DFT results

Crystal  Case  Theory  Remark  E$_{FS}$^seg, bulk CoSi substitutional site to CoSi fracture surface (negative if bound) [eV]
Mn on the Co site at the coincidence interface between B20 CoSi(001) and O-terminated α-quartz SiO$_2$(0001)  Γ = 1/1.54 atoms/nm², 8:7 interface supercell, twisted by 0°, SiO$_2$ lattice strained 2.9% and 1.8%  r2SCAN  not checked against measurements; an idealized interface, with no sites tried inside the SiO2; the partner has distorted; r2SCAN probably overstates its magnetism; the host has moments that may be an artifact; the interface was relaxed in a higher electronic state; the conductor would break within itself first; the fracture surfaces are metastable; the bare oxygen-rich face may have a lower form  -1.19